Computed values

Compound, Symmetry, System, Functional, Result
beta-Ta2N, -, spin-orbit: if heavy, "the Boltzmann equation for a metal (r²SCAN, scaled by Ziman's formula, with PBEsol's spin-orbit correction)", "electrical resistivity due to phonon scattering at 77 K in the Ziman approximation, using r2SCAN with any correction for spin-orbit interaction 5.38 μΩ cm"
Mg2WBe3C4, P-3m1, (20-21) surface, r²SCAN, E_surf 1.5 J/m2
Ga2AlN3, Imm2, (010) surface, r²SCAN, E_vac − E_VBM 6.0 eV
Tl2Ba2Mg11Sb2F34, P-1, -, Slack's formula on r²SCAN's elastic constants, phonon thermal conductivity at T = 300 K (Slack model) 1.4 W/(m·K)